DFT results

## KPd(SO4)2 (C2/m)
r²SCAN results
energy above hull: 0.0 meV/atom
cohesive energy: 4.17 eV/atom
density: 3.30 g/cm³